Simulation summary

Calculations on the (110) surface of rutile SnO2 (space group P42/mnm) (10.1 Å film) with DFT (LDA) yield an ionization energy of 7.47 eV. In the lab, SnO2 (P42/mnm) shows an ionisation energy of 7.9 eV (valence band maximum relative to vacuum).
Calculations on Hf4CN3 (space group Pm-3m) with SevenNet-0 (machine-learned potential) yield a shear modulus (Hill average) of 111.1 GPa, a Young's modulus (Hill average) of 291.4 GPa, an energy of mixing from HfN and HfC in the Fm-3m structure of -42.30 meV/atom, a Poisson's ratio (Hill average) of 0.312, a longitudinal speed of sound in a polycrystal of 5.501 km/s and a transverse speed of sound in a polycrystal of 2.877 km/s.
With PBE0@PBE, we obtain for the (001) face of anosovite-type tantalum(V) nitride (20.7 Å thick layer) a calculated smallest direct gap of 3.241 eV.
Calculations on the (010) face of HfNiPZr (space group P21/m) (3.6 Å thick layer) with DFT-PBE yield a surface energy of 2.06 J/m2.
With DFT-PBE, we obtain for a N-for-As substitution (N_As) (site 2 of 2) in As4Ga7Sb3 (space group R3) (substitution level 1/8) a calculated gap between filled and empty levels of 0.000 eV.
Calculations on a (100)-oriented film of ordered Zr0.5Ti0.5Si (about 10 Å thick, orientation given in the ordered crystal's axes, with niobium in place of the outermost zirconium) with DFT-PBEsol yield a density of states within about 0.2 eV of the Fermi level of 0.539 states/eV per atom.
Calculations on an Au-for-Pd substitution (Au_Pd) (site 2 of 3) in Pd4Y3 (space group R-3) (substitution level 1/16) with rev-vdW-DF2 (remark: doubtful: it includes the strain energy of another functional's geometry) yield a substitution energy of 0.12 eV.
With DFT-PBE, we obtain for the (10-10) face of AlGa5N6 (space group P31m) (4.8 Å thick layer) an ionization energy of 5.54 eV.